Calculated properties

orthorhombic SrCa2As2P [Amm2]; MACE-MPA-0 (machine-learned potential); K0: 47 GPa
Hf2ZrVS8 [P2/m], Cl substituting for S (next to 2 Hf and 1 V), 1 in 16; r2SCAN meta-GGA (remark: doubtful: it includes the strain energy of another functional's geometry); substitutional energy: -1.29 eV
triclinic Pt4Cu5Al [P-1], (001) slab, 11.5 Å slab; BEEF-vdW (remark: doubtful: it includes the strain energy of another functional's geometry); surface energy σ: 1.63 J/m²
orthorhombic Sr3CaFe4O12 [Amm2], neutral O monovacancy (V_O) (site 5 of 5), 40-atom supercell, referenced to the pure elements; r2SCAN meta-GGA; defect formation enthalpy ΔHf: 1.74 eV